- monoclinic Zn₂ZrF₈ (space group C2/m): hybrid DFT (HSE06) enthalpy of formation -3.09 eV atom⁻¹
- tetragonal Fe₈Co (space group I4/mmm): DFT (PBEsol) enthalpy of formation 0.00 eV atom⁻¹
- tetragonal BaIrPdIn₂ (space group P4/nmm): DFT (r2SCAN) enthalpy of formation -0.51 eV atom⁻¹
- TiNb2Si6 (space group C222): optB88-vdW (remark: doubtful: it includes the strain energy of another functional's geometry) enthalpy of formation -0.41 eV atom⁻¹
- tetragonal Ta₅WRu₄ (space group P4/mmm): BLYP (remark: doubtful: it includes the strain energy of another functional's geometry) enthalpy of formation -0.26 eV atom⁻¹
- Cs3KNa4Se2Te2 (space group I4mm): rev-vdW-DF2 (remark: doubtful: it includes the strain energy of another functional's geometry) enthalpy of formation -1.09 eV atom⁻¹
- tetragonal U₃Si: r2SCAN+SOC (remark: doubtful: it includes the strain energy of another functional's geometry) enthalpy of formation -0.26 eV atom⁻¹ [measured: formation enthalpy -22 kcal/mol (298 K)]
- tetragonal NaLi₅Te₂F₂ (space group I4/mmm): DFT (r2SCAN) enthalpy of formation -1.91 eV atom⁻¹
- cubic Ag₃VSe₄ (space group P-43m): DFT (r2SCAN) enthalpy of formation -0.40 eV atom⁻¹
- monoclinic Mg₂SnGeN₄ (space group Pc): MACE-MPA-0 (machine-learned potential) enthalpy of formation -0.52 eV atom⁻¹
- monoclinic BaYCuSe₃ (space group P2₁/m): mBEEF enthalpy of formation -1.75 eV atom⁻¹
- tetragonal ordered RuGe₀.₂Si₀.₈ (space group P4/mmm): AM05 (remark: doubtful: it includes the strain energy of another functional's geometry) enthalpy of formation -0.65 eV atom⁻¹
- rhombohedral MnPdS₂ (space group R-3m): N12 (remark: doubtful: it includes the strain energy of another functional's geometry) enthalpy of formation -0.30 eV atom⁻¹
- NaLiPbGeCl6 (space group R3): hybrid DFT (HSE06) enthalpy of formation -1.36 eV atom⁻¹
- monoclinic Sc₂CuAgO₄ (space group C2/m): DFT-LDA (remark: doubtful: it includes the strain energy of another functional's geometry) enthalpy of formation -2.69 eV atom⁻¹
- trigonal Mg₇In₂ (space group P-31m): DFT (r2SCAN) enthalpy of formation -0.05 eV atom⁻¹